GaAs (F-43m) with Zr on 3.12% of the Ga sites (6.9×10²⁰ cm⁻³), periodic array of neutral dopants, at the undoped r2SCAN lattice, no spin-orbit coupling
functional: TASK on r2SCAN geometries
remark: not checked against measurements
projection of the CBM state onto Zr: 0.0 %
conduction band edge spin splitting (minority minus majority): 0.007 eV

F-43m GaAs host with zirconium incorporated at 1.56% of the gallium lattice positions (3.4×10²⁰ cm⁻³), neutral dopants in a periodic supercell, undoped r2SCAN lattice parameters, without SOC
functional: LAK on r2SCAN geometries
remark: not checked against measurements
projection of the CBM state onto Zr: 0.0 %
conduction band edge spin splitting (minority minus majority): 0.002 eV